Compound & Symmetry & Method & Result \\
\hline
SrCaSb4O8 & Cm & HSE06+D3(BJ) & calculated smallest direct gap 4.118 eV; median energy of the optical transitions 7.947 eV \\
Rb2CuRhF6 & Fm-3m & M08-SO & calculated smallest direct gap 6.561 eV \\